{"formula": "amorphous (HfO2)0.775(Al2O3)0.156(ZrO2)0.069", "xc": "r2SCAN+rVV10", "remark": "a learned potential made the glass; this method failed its lab check; its conductivities tend to be low", "Allen-Feldman thermal conductivity at 100 K [W m-1 K-1]": 0.399, "Allen-Feldman thermal conductivity at 150 K [W m-1 K-1]": 0.569, "Allen-Feldman thermal conductivity at 200 K [W m-1 K-1]": 0.704, "Allen-Feldman thermal conductivity at 250 K [W m-1 K-1]": 0.805, "Allen-Feldman thermal conductivity at 400 K [W m-1 K-1]": 0.974, "Allen-Feldman thermal conductivity at 500 K [W m-1 K-1]": 1.03}
{"formula": "amorphous (ZrO2)0.571(Al2O3)0.19(HfO2)0.238", "xc": "r2SCAN+rVV10", "remark": "a learned potential made the glass; this method failed its lab check; its conductivities tend to be low", "Allen-Feldman thermal conductivity at 600 K [W m-1 K-1]": 1.18}
{"formula": "amorphous Sb56Se44 (at.%)", "xc": "r2SCAN+rVV10", "remark": "a learned potential made the glass; this method failed its lab check; its conductivities tend to be low", "Allen-Feldman thermal conductivity at 100 K [W m-1 K-1]": 0.155, "Allen-Feldman thermal conductivity at 150 K [W m-1 K-1]": 0.164, "Allen-Feldman thermal conductivity at 200 K [W m-1 K-1]": 0.167, "Allen-Feldman thermal conductivity at 250 K [W m-1 K-1]": 0.169, "Allen-Feldman thermal conductivity at 400 K [W m-1 K-1]": 0.171, "Allen-Feldman thermal conductivity at 500 K [W m-1 K-1]": 0.171}
{"formula": "amorphous (Bi2O3)0.333(PbO)0.48(ZrO2)0.187", "xc": "r2SCAN+rVV10", "remark": "a learned potential made the glass; the cells have voids", "mean Born effective charge of bismuth [e]": 3.72, "mean Born effective charge of oxygen [e]": -2.56, "mean Born effective charge of lead [e]": 2.77, "mean Born effective charge of zirconium [e]": 5.00}